Computed values

ScBiS2 (space group No. 15) | HSE06 (remark: doubtful: it includes the strain energy of another functional's geometry) | E_f: -1.39 eV per atom
BeCu2SiSe4 (space group I-42m) | PBEsol | E_f: -0.38 eV per atom
HfTa2NbC4 (space group No. 25) | HSE06 (remark: doubtful: it includes the strain energy of another functional's geometry) | E_f: -0.82 eV per atom
CaRhSi (space group No. 129) | HSE06 | E_f: -0.95 eV per atom
SrAu2SiSSe3 (space group No. 1) | r2SCAN+SOC | E_f: -0.83 eV per atom
La2Ru4ZnGe3 (space group No. 115) | PET-OMat-S (machine-learned potential) | E_f: -0.48 eV per atom
Ba2CdH6 (space group Fm-3m) | HSE06 | E_f: -0.33 eV per atom
In5GaAs4Sb2 (space group No. 21) | PBEsol | E_f: -0.14 eV per atom
Zr4PtCu (space group No. 97) | PBEsol | E_f: -0.47 eV per atom
ordered In0.5Al2.5As2Bi (space group No. 156) | r²SCAN | E_f: -0.31 eV per atom
PbHg4SeTe4 (space group No. 160) | rSCAN (remark: doubtful: it includes the strain energy of another functional's geometry) | E_f: -0.20 eV per atom
NaPt2Te3 (space group No. 166) | PBEsol | E_f: -0.47 eV per atom
In2Al2NSb3 (space group No. 156) | PET-MAD-S 1.6 (machine-learned potential) | E_f: 0.02 eV per atom
Ti3Cu2Zn (space group P4/mmm) | PBEsol | E_f: -0.10 eV per atom
CsInI2 (space group No. 166) | mBEEF | E_f: -1.20 eV per atom
ordered MgGe0.5Si0.5 (space group No. 38) | HSE06 (remark: doubtful: it includes the strain energy of another functional's geometry) | E_f: -0.03 eV per atom
HfTiNiSi3 (space group No. 38) | PBEsol | E_f: -0.58 eV per atom
MgGdCu2 (space group No. 225) | SevenNet-l3i5 (machine-learned potential) | E_f: -0.19 eV per atom
Ta2Ru (space group No. 164) | r²SCAN | E_f: -0.33 eV per atom
Hf2NbSb (space group No. 123) | rSCAN (remark: doubtful: it includes the strain energy of another functional's geometry) | E_f: -0.39 eV per atom
ordered PbSe0.25S0.5Te0.25 (space group No. 47) | r²SCAN | E_f: -0.59 eV per atom
Ca3Sc2O6 (space group No. 139) | vdW-DF2 | E_f: -3.49 eV per atom
ZnCdI4 (space group P2221) | r2SCAN+D3(BJ)-ATM (remark: doubtful: it includes the strain energy of another functional's geometry) | E_f: -0.93 eV per atom
LiS8 (space group No. 12) | r2SCAN+D3(BJ) | E_f: -0.23 eV per atom
Co3Si (space group No. 221) | r²SCAN | E_f: -0.15 eV per atom
Mn3Ru (space group No. 221) | PET-OMat-S (machine-learned potential) | E_f: -0.01 eV per atom
Ti2Ge (space group No. 140) | HSE06 | E_f: -0.63 eV per atom
Bi2Sn3Sb6 (space group No. 160) | PBEsol | E_f: -0.01 eV per atom
V2CrMoPt8 (space group No. 69) | MACE-MPA-0 (machine-learned potential) (remark: not the ground state) | E_f: -0.42 eV per atom
HfTaW4C4 (space group No. 10) | PET-OMat-S (machine-learned potential) | E_f: -0.33 eV per atom
In3P2As (space group No. 119) | SCAN (remark: doubtful: it includes the strain energy of another functional's geometry) | E_f: -0.34 eV per atom
Zr4Cu (space group No. 139) | MACE-MPA-0 (machine-learned potential) | E_f: -0.07 eV per atom